F as an interstitial at the interface of C49-TiSi2(010) on Si(001) (1.69×10¹⁴ per cm²) was studied in r2SCAN meta-GGA (remark: another sort of site lies lower; a lone dopant may differ; an idealized interface; this method failed its lab check), where its change in n-type Schottky barrier height (doped − undoped) equals 0.03 eV.